First-principles data

According to r²SCAN, the (11-1) surface of Gd24ScGa7O48 [Cm] (remark: may be polar) has a γ$_{surf}$ of 1.32 J m⁻².
At the r²SCAN level, the (11-21) surface of BaPt3In2 [P6/mmm] shows a γ$_{surf}$ of 0.89 J m⁻².
According to r²SCAN, an As$_{8}$Ge$_{15}$P$_{24}$SiZn$_{16}$(110) slab [P1] has a γ$_{surf}$ of 0.88 J m⁻².
According to r²SCAN, the (10-11) surface of Zr5Sn3P [P63/mcm] has a γ$_{surf}$ of 1.62 J m⁻².